First-principles data

With r2SCAN + Landauer transport, we obtain for O solute at the (11$\bar{2}$1)[1$\bar{1}$00] STGB in hcp Ru (interstitial segregant, 4.77 atoms/nm² of boundary) (remark: this method missed its lab check on pure metals' clean boundaries; the solute changed the boundary's structure) a ΔRA relative to the clean boundary of 0.339 fΩ m², an area-specific resistance of 0.735 fΩ m², a mean electron reflectance of 53.6 % and a ballistic Landauer conductance per unit area of 0.7292 ×10¹⁵ S/m².
With r2SCAN + Landauer transport, we obtain for interstitial S at the asymmetric 52.2° grain boundary (3 -4 0)/(2 -11 10) (Σ75) in bcc Mo (site ranked 31 of 93 from the most stable by a learned potential, 0.67 solute atoms per nm²) (remark: this method missed its lab check on pure metals' clean boundaries; the solute changed the boundary's structure) a ΔRA relative to the clean boundary of 0.101 fΩ m², an area-specific resistance of 1.05 fΩ m², an average reflection probability R for electrons incident from the (3 $\bar{4}$ 0) grain of 55.5 %, an average reflection probability R for electrons incident from the (2 $\bar{1}$1 10) grain of 54.8 % and a ballistic Landauer conductance per unit area of 0.5277 ×10¹⁵ S/m².
With r2SCAN + Landauer transport, we obtain for a Σ = 13 (510)[001] symmetrical tilt grain boundary decorated with titanium in face-centred cubic Cu (replacing Cu, 3.07 solute atoms per nm²) (remark: this method missed its lab check on pure metals' clean boundaries; may not be converged) a ΔRA relative to the clean boundary of 0.219 fΩ m², an area-specific resistance of 0.331 fΩ m², a mean electron reflectance of 27.2 % and a ballistic Landauer conductance per unit area of 0.8224 ×10¹⁵ S/m².